Computed values

Task: estimate the SevenNet-0 (machine-learned potential) result for PbBiPO6 (P312).
Answer: lowest Γ-point phonon frequency excluding acoustic modes (imaginary reported as negative) 66.94 cm⁻¹

Q: What does HSE06 give for GeHf4S7Se3 (P3m1)?
A: The calculated energy gap is 0.59 eV.

Q: What does HSE12s give for a sheet of Ge2Bi2S5?
A: The electron affinity (EA) is 5.10 eV.

Task: estimate the PBEsol result for BaSr4Mg4 (I4/mmm).
Answer: atomic volume 38.6 A^3/atom

Task: estimate the rev-vdW-DF2 result for ZrNbSn2Te8 (Pm) (remark: doubtful: the average over energy may be far from the value at the Fermi level itself, and can even change the other way).
Answer: average DOS within approximately ±0.4 eV of the Fermi level 0.520 states/eV per atom

Task: estimate the r²SCAN result for FeRhNi4 (Amm2) (+2% biaxial strain in the (001) plane).
Answer: calculated energy gap 0.00 eV

Task: estimate the LDA result for YZr8 (P6/mmm) (remark: doubtful: it includes the strain energy of another functional's geometry).
Answer: E_form 0.04 eV per atom

Q: What does PBEsol give for InAl7N2Sb6 (Pmm2)?
A: The crystal density is 4.800 g/cm³, the mean nearest-neighbour distance is 2.317 Å, the a-axis lattice constant is 4.023 Å, the b lattice parameter is 8.663 Å, the lattice parameter c is 10.54 Å and the mean bond length between the Sb site and its 4 nearest neighbours is 2.710 Å.

Q: What does SG4 give for MgTa2S4 (Imm2) (at 4 GPa)?
A: The incompressibility is 117 GPa.

Q: What does r²SCAN give for CsCrSO6 (P312) (on the lattice of CsMoSO6)?
A: The magnetic moment is 0.11 μB per atom.

Q: What does PBEsol+D3(BJ) give for LiAgB2S4 (I-4) (+1.12% shear strain between [110] and [001])?
A: The me* is 0.44 m0.

Q: What does r²SCAN give for BaPt (P63/mmc)?
A: The incompressibility is 54 GPa.

Task: estimate the MACE-MPA-0+D3(BJ) (machine-learned potential) result for P2Se3 (P-3m1).
Answer: GH 19.16 GPa, Young's modulus E in the Hill approximation 50.43 GPa, elastic tensor component C11 77.16 GPa, elastic tensor component C12 33.99 GPa, elastic tensor component C13 30.52 GPa and elastic tensor component C33 68.64 GPa

Q: What does r²SCAN+D3(BJ) give for HfSnS4 (C2/m) (+3% biaxial strain in the (100) plane)?
A: The atomic volume is 23.7 A^3/atom.

Task: estimate the r²SCAN+SOC result for ZrPt2Sn (P42/mmc).
Answer: average DOS within approximately ±0.4 eV of the Fermi level 0.547 states/eV per atom

Task: estimate the DD-RSH-CAM result for Cs2Ca2PAs (I-4m2).
Answer: calculated energy gap 2.56 eV

Q: What does r²SCAN+D3(BJ) give for Al6Se5S (P3m1) (at 0.5 GPa)?
A: The mh* (harmonic average over directions) is 0.492 m0.

Q: What does rev-vdW-DF2 give for VTaCTe2 (P3m1) (remark: doubtful: it includes the strain energy of another functional's geometry)?
A: The E_form is -0.43 eV per atom.

Q: What does HSE06+D3 give for C4H8N2O4 (C2/m) (remark: doubtful)?
A: The me* is 1.71 m0.

Q: What does HSE06 give for Pd2CuGa (P4/mmm) (-0.8% biaxial strain in the (001) plane)?
A: The average DOS within approximately ±0.2 eV of the Fermi level is 0.151 states/eV per atom, the mean Fermi speed is 7.097 10⁵ m/s, the strain energy per atom is 1.120 meV/atom and the average in-plane stress (tensile positive) is -1.551 GPa.

Q: What does PBEsol give for YLuCu2Si2 (P-6m2) (on the lattice of LuScCu2Si2)?
A: The average DOS within approximately ±0.4 eV of the Fermi level is 0.390 states/eV per atom.

Task: estimate the PBEsol result for HfSiCSn (Pmm2) (remark: doubtful).
Answer: average DOS within approximately ±0.2 eV of the Fermi level 0.609 states/eV per atom

Task: estimate the PBEsol result for Sc4Ag2CuAl (R-3m).
Answer: average DOS within approximately ±0.2 eV of the Fermi level 0.850 states/eV per atom, GH 35.48 GPa, Young's modulus E in the Hill approximation 94.18 GPa, elastic tensor component C11 148.7 GPa, elastic tensor component C12 73.40 GPa and elastic tensor component C13 51.35 GPa

Q: What does r²SCAN give for Ti6Y2N (P-3m1) (at 3 GPa)?
A: The average DOS within approximately ±0.2 eV of the Fermi level is 0.959 states/eV per atom.

Q: What does r²SCAN give for Zr6WSb2 (P-62m)?
A: The incompressibility is 116 GPa.

Task: estimate the PET-OMAD-S (machine-learned potential) result for RhAlCu2 (Pmm2) (remark: without LO-TO splitting).
Answer: highest-frequency Γ mode without LO–TO splitting 329 cm⁻¹

Q: What does r²SCAN give for Y4Rh2Co2BC (I4/mmm) (-1.5% uniaxial strain along [001])?
A: The calculated energy gap is 0.00 eV.

Task: estimate the PET-OMat-S (machine-learned potential) result for LaCr12 (I4/mmm).
Answer: GH 40.09 GPa, Young's modulus E in the Hill approximation 111.0 GPa, elastic tensor component C11 213.2 GPa, elastic tensor component C12 146.5 GPa, elastic tensor component C13 122.6 GPa and elastic tensor component C33 227.0 GPa

Q: What does r²SCAN give for Ti2HfVN4 (R3m) (-1.5% biaxial strain in the (0001) plane)?
A: The atomic volume is 9.7 A^3/atom.

Task: estimate the HSE06 result for Mg2Au3Ag4 (C2/m) (at 20 GPa).
Answer: calculated energy gap 0.00 eV

Q: What does HSE06 give for Mg2IrO4 (P2/m) (remark: doubtful)?
A: The calculated energy gap is 0.73 eV.

Task: estimate the r²SCAN result for PdCo7Ge4 (P-3m1).
Answer: average DOS within approximately ±0.4 eV of the Fermi level 0.937 states/eV per atom